4H-carborundum, Nᵢ defect, 4H structure, spin-1/2 center with net charge +2 and roughly Cs symmetry by PBEsol on HSE06 geometries → total spin population on the C atoms 0.42 electrons, total spin population on the N atoms 0.39 electrons, total spin population on the Si atoms 0.19 electrons